7-layer stack of BN in Ab Bc Ca Ab Bc Ca Ab stacking, sites labeled bottom to top, uppercase for anions and lowercase for cations
functional: optB86b-vdW
remark: not checked against measurements; this method probably binds layers somewhat too strongly
interlayer binding energy per unit area per interface: 25.72 meV/Å^2

1L-ZrS2 on polar 1L-CuGaP2Se6, (√3×√3)R30° on (1×1), polar layer strained to fit, with ZrS2 on its Cu-free face and its dipole pointing away from that face
functional: rev-vdW-DF2
remark: not checked against measurements; sensitive to the choice of valence shells
interlayer E_bind: 19.12 meV/Å^2
van der Waals gap (distance between facing atomic planes): 3.040 Å

bilayer of GaSe-type GaInS2 (S-Ga-In-S from the bottom) on SnSe2 sliding from AbC AccA to AbC BaaB stacking, stacking listed bottom to top, anions in uppercase, layers strained to a common in-plane lattice constant
functional: r2SCAN+rVV10
remark: not checked against measurements
interlayer binding energy (in AbC AccA stacking): 15.19 meV/Å²
interlayer sliding barrier for sliding away from AbC AccA stacking: 15.62 meV per unit cell
areal sliding barrier from AbC AccA stacking: 1.277 meV/Å^2
sliding barrier height leaving AbC BaaB stacking: 13.26 meV per unit cell

6-layer WSe2 stack with AbA CaC AbA BcB CaC AbA stacking, sites labeled bottom to top, uppercase for anions and lowercase for cations
functional: rev-vdW-DF2
remark: not checked against measurements; sensitive to the choice of valence shells
interlayer binding energy per unit area per interface: 22.49 meV/Å^2

a bilayer of GaSe-type Ga2SeTe (Te-Ga-Ga-Se from the bottom) on GaSe-type Ga2SeTe (Se-Ga-Ga-Te from the bottom) sliding from AbbA BaaB to AbbA CbbC stacking, sites lettered from the bottom, anions in capitals
functional: optB86b-vdW
remark: not checked against measurements; sensitive to the choice of valence shells
interlayer binding energy (in AbbA BaaB stacking): 19.26 meV/Å²
sliding barrier out of AbbA BaaB stacking: 21.57 meV per unit cell
sliding barrier per area (out of AbbA BaaB stacking): 1.609 meV/Å²
barrier to slide out of AbbA CbbC stacking: 13.72 meV per unit cell
peak interlayer shear stress (out of AbbA BaaB stacking): 327 MPa

3-monolayer-thick InSe film stacked AbbA/BccB/CaaC from bottom to top, sites labeled bottom to top, uppercase for anions and lowercase for cations
functional: optB86b-vdW
remark: not checked against measurements; sensitive to the choice of valence shells
interlayer binding energy per unit area per interface: 18.84 meV/Å^2

MoS2 (N = 5) in the AbA–CaC–BcB–AbA–BaB stacking order, sites labeled bottom to top, uppercase for anions and lowercase for cations
functional: optB86b-vdW
remark: not checked against measurements; this method probably binds layers somewhat too strongly
interlayer binding energy per unit area per interface: 25.26 meV/Å^2

MoSe2-MoSe2-WSe2 van der Waals stack with stacking sequence AbA-CaC-AbA from the bottom up, stacking listed bottom to top, anions in uppercase, layers strained to a common in-plane lattice constant
functional: optB86b-vdW
remark: not checked against measurements; sensitive to the choice of valence shells
interlayer binding energy per unit area per interface: 24.88 meV/Å^2